The (010) face of α-PbO2-type magnesium fluoride (slab thickness = 5.6 Å) was studied in hybrid DFT (HSE06), where its calculated smallest direct gap equals 8.559 eV. Experiment gives bulk MgF2 (P42/mnm) an optical gap of 11.8 eV (single crystal, approximate one-photon absorption edge). Within DFT-PBEsol, the (100) face of AlNi2Ti2 (No. 127) (slab thickness = 10.1 Å) is found to have a density of states within about 0.2 eV of the Fermi level of 0.999 states/eV per atom. BiRhF6 (R-3) was studied in HISS, where its calculated widest gap near the Fermi level equals 4.835 eV and its calculated gap between filled and empty levels equals 4.835 eV. Within v2-sregTM, the (010) surface of YNiGa (Pnma) (8.5 Å film) is found to have a density of states within about 0.2 eV of the Fermi level of 0.699 states/eV per atom. Tellurium incorporated on the germanium sublattice (Te(Ge)) in rutile germanium dioxide (6.25% Te doping) was studied in r2SCANh, where its calculated widest gap near the Fermi level equals 1.915 eV and its calculated gap between filled and empty levels equals 1.915 eV. Experiment gives undoped GeO2 (rutile, P42/mnm) a band gap of 4.6 eV. Bismuth incorporated on the phosphorus sublattice (Bi(P)) in chalcopyrite zinc tin phosphide (on 1 of 16 sublattice sites) was studied in PET-MAD-S 1.6 (machine-learned potential), where its substitution energy equals 1.18 eV. Within DFT (r2SCAN), tantalum incorporated on the magnesium sublattice (Ta(Mg)) in VMg2O4 (No. 227) (on 1 of 8 sublattice sites) is found to have a density of states within about 0.4 eV of the Fermi level of 0.208 states/eV per atom, a spin polarisation near the Fermi level of 100 %, a net spin moment of the cell of 7 μB and a largest spin moment on one atom of 1.520 μB. The (110) face of Co7Rh3 (No. 38) (slab thickness = 3.9 Å) was studied in DFT (r2SCAN), where its net magnetic moment equals 1.73 μB per atom.